DFT results

* FeMnO6Si2 [C2/c], 600 K: r²SCAN+U ω at 50% κ_ph accumulation 76 1/cm, ω at 90% κ_ph accumulation 535 1/cm
* As2Ca2Cd [Cmc2_1], 300 K: r²SCAN+rVV10 ω at 50% κ_ph accumulation 36 1/cm, ω at 90% κ_ph accumulation 119 1/cm
* MnTe3Zr [P2_1/m], 600 K: r²SCAN+rVV10 ω at 50% κ_ph accumulation 34 1/cm, ω at 90% κ_ph accumulation 107 1/cm
* AlB3Ba3O9 [R-3], 300 K: r2SCAN ω at 50% κ_ph accumulation 54 1/cm, ω at 90% κ_ph accumulation 150 1/cm
* PbGa2O4 [Ama2], at 300 K: r2SCAN ω at 50% κ_ph accumulation 47 1/cm, ω at 90% κ_ph accumulation 279 1/cm
* FeSSe [Pmn2_1], 600 K: r2SCAN ω at 50% κ_ph accumulation 119 1/cm, ω at 90% κ_ph accumulation 240 1/cm
* brookite titanium dioxide [Pbca], 300 K: r2SCAN ω at 50% κ_ph accumulation 94 1/cm, ω at 90% κ_ph accumulation 267 1/cm
* Ga2S2Se2Zn [C2], 300 K: r2SCAN ω at 50% κ_ph accumulation 45 1/cm, ω at 90% κ_ph accumulation 78 1/cm